DFT results

Within r2SCAN meta-GGA, V3MoRu2 (Cmmm) is found to have a nearest neighbours (V–Mo) of 2.58 Å and a nearest neighbours (V–Ru) of 2.59 Å.